Formula & Case & Method & Remark & Gibbs energy of the product complex relative to the separated reactants (25 °C) [kJ/mol] \\
\hline
the aqueous cleavage of the Ti-O bond of Ti(OH)3-OSi(OH)3 (a cluster model of a silicate of Ti) by HF & 3 further explicit waters, etchant at 1 mol/L, a path on which the metal first binds the new group & PBE0-D3(BJ)/SMD//B3LYP-D4 & this method missed its lab check; includes the metal's uptake of water; the metal may hold too few waters; forms with a further bridge, which can be much lower, were left out & 1.0 \\
Al-N bond breaking by HF$_2$⁻(aq) in AlN modeled as an AlF$_2$(H$_2$O)-NHAl(OH)$_2$(H$_2$O) cluster & with 3 extra explicit water molecules and 1 M etchant, route where the new group first attaches to the metal & ωB97M-V/SMD//B3LYP-D4 & this method missed its lab check; includes the metal's uptake of water; the metal may hold too few waters; forms with a further bridge, which can be much lower, were left out & -102.2 \\